Simulation summary

formula & symmetry & system & method & theoretical band gap [eV] & measured \\
\hline
Y4ScCu5 & P4/mmm & (110) surface, 9.6 Å film & DFT-HSE06 & 0.00 & - \\
(010)-oriented Ga₂Si₂O₇ surface & P2₁/c, No. 14 & d_slab = 4.7 Å & DFT-r2SCAN & 3.17 & - \\
(10-10)-oriented GaVO₃ surface & P6₃/mmc, No. 194 & d_slab = 5.5 Å & DFT-PBEsol & 0.00 & - \\
W2MoN3 & P-6m2 & - & r2SCAN+rVV10 & 0.00 & - \\
InSbO₂ & R-3m, No. 166 & - & DFT (LDA) & 0.00 & - \\
(001)-oriented CoRuSi₂ surface & P2₁, No. 4 & d_slab = 9.2 Å & DFT-PBEsol & 0.00 & - \\
LuB₁₂ & Fm-3m, No. 225 & - & DFT-r2SCAN & 0.00 & band gap = 0 eV (a metal, no gap) \\
La2Pd6Zn & P-3m1 & - & BEEF-vdW & 0.00 & - \\